Simulation summary

Crystal & Space group & Functional & Magnetization M [μB per atom] \\
\hline
La$_5$Ge$_2$Bi & No. 140 & DFT (r2SCAN) & 0.5 \\
BaCoAs$_2$ & No. 42 & DFT (r2SCAN) & 0.0 \\